| Compound | Space group | Method | Cell volume per atom [A^3/atom] |
|---|---|---|---|
| Fe2PtPd | Cmmm, #65 | DFT-PBEsol | 13.3 |
| RbKMg2F6 | P4/mmm, #123 | PET-MAD-S 1.6 (machine-learned potential) | 12.9 |
| pyrochlore lutetium dititanate | - | DFT-r2SCAN | 11.2 |
| ordered Ta0.5Nb0.5Si | R-3m, #166 | PET-MAD-S 1.6 (machine-learned potential) | 16.7 |